K2ScRuO6 (Fm-3m), Ba substituting for K, 1 in 8 / PBEsol / DOS within ~0.4 eV of EF: 0.437 states/eV per atom
Ag5In3 (Cmmm), Al substituting for In (next to 8 Ag and 4 In), 1 in 12 / HSE06 / DOS within ~0.4 eV of EF: 0.269 states/eV per atom
hexagonal CePtIn (P-62m) / PBEsol (remark: doubtful: the average over energy may be far from the value at the Fermi level itself, and can even change the other way) / DOS within ~0.4 eV of EF: 3.423 states/eV per atom
Pt9ZnSn2 (P4/mmm) / PBEsol / DOS within ~0.4 eV of EF: 0.535 states/eV per atom
rhombohedral MgNi2SbO6 (R3) / PBEsol / DOS within ~0.4 eV of EF: 0.266 states/eV per atom / near-EF spin polarization: 54.60 % / largest on-site spin moment: 1.202 μ_B
tetragonal Ta5Rh (P4/mmm), substitutional Nb impurity at the Ta site (Nb(Ta)) (site 2 of 3), on 1 of 20 sublattice sites / HSE06 / DOS within ~0.4 eV of EF: 0.650 states/eV per atom
monoclinic Sc3CoRh2Pt6 (C2/m) / HSE06 / DOS within ~0.4 eV of EF: 0.422 states/eV per atom / near-EF spin polarization: 4.62 % / largest on-site spin moment: 2.502 μ_B
Zr4NiSn (P4/mcc), Sb substituting for Sn, 1 in 4 / PBEsol / DOS within ~0.4 eV of EF: 1.130 states/eV per atom
MgSn2 (R32), Zn substituting for Mg, 1 in 8 / rev-vdW-DF2 (remark: doubtful) / DOS within ~0.4 eV of EF: 0.436 states/eV per atom
trigonal PtSeTe (P3m1) / r²SCAN+rVV10 / DOS within ~0.4 eV of EF: 0.340 states/eV per atom
tetragonal K2TiSnO6 (P4mm) / HSE06 / DOS within ~0.4 eV of EF: 0.105 states/eV per atom / near-EF spin polarization: -80.14 % / largest on-site spin moment: 0.551 μ_B
monoclinic MgRh2Zn3 (P21/m) / AM05 / DOS within ~0.4 eV of EF: 0.385 states/eV per atom